First-principles data

formula	symmetry	case	method	remark	result
InGaAl₂O₆	#148	Cd dopant on an In site, 1/4 substitution	HSE	-	calculated largest gap near EF 4.128 eV; calculated HOMO-LUMO energy gap ΔEHL 0.000 eV; cell spin magnetic moment 1 μ_B; highest spin magnetic moment among all atomic sites 0.128 μ_B
Ca₂BiI	#166	S dopant on an I site, 1/7 substitution	HSE	-	calculated largest gap near EF 1.277 eV; calculated HOMO-LUMO energy gap ΔEHL 0.000 eV
TlSbO₃	#148	-	HSE	doubtful: it relaxed to a cell whose proportions differ from the given one's by over 8%	calculated largest gap near EF 3.809 eV; calculated HOMO-LUMO energy gap ΔEHL 3.809 eV
BiIn3Se6	P21/m	Pb substituting for In (site 2 of 3), 1 in 12	HSE	doubtful: a missing or small moment may come from starting with too little spin, or none	calculated largest gap near EF 0.874 eV; calculated HOMO-LUMO energy gap ΔEHL 0.000 eV; cell spin magnetic moment 0.000 μ_B; highest spin magnetic moment among all atomic sites 0.000 μ_B